First-principles data

* a-HfO<sub>2</sub> (6.7 OH/nm²), reaction O-Zr(C5H5)(NMe2)2* + H2O → O-Zr(C5H5)(NMe2)(OH)* + HNMe2 (co-reactant's ligand exchange; following O-H* + ZrCp(NMe2)3 → O-Zr(C5H5)(NMe2)2* + HNMe2; the grafted Zr is bonded to one O and one OH of the surface), 1.19 nm² cell: HSE06-D3(BJ)//r2SCAN+rVV10 (remark: not checked against measurements; one patch of a glass that a learned potential made) ΔE<sub>ads</sub> of the pre-reaction complex (negative when bound) -0.80 eV, overall reaction energy ΔE (isolated reactants → isolated products) -0.40 eV, ΔE<sub>rxn</sub> (separated reactants → separated products, best site found) -0.82 eV, net energy change for adsorption plus surface reaction, starting from separated reactants and excluding product desorption -0.45 eV, energy of desorption of the volatile reaction product 0.06 eV